{"formula": "amorphous phase of GeS2", "case": "reaction Ge-S + HF → Ge-F + H-S of one molecule with one Ge-S bond, at one 2.25 Å bond picked for a low transition state, with the attacked Ge bonded to 4 S, and the leaving S to 2 Ge at an angle of 104° to the bond, with the molecule beside it, before it reacts", "xc": "r2SCAN+rVV10", "remark": "a learned potential made the glass; other bonds change too", "leaving-group distance d(Ge–S_lg) at the attacked Ge [Å]": 2.44, "Ge–F distance (attacked atom to the molecule's F) [Å]": 3.16, "internuclear distance r from the transferred H to the F of the attacking molecule [Å]": 0.95, "separation between the departing sulfur and the hydrogen being transferred [Å]": 3.41}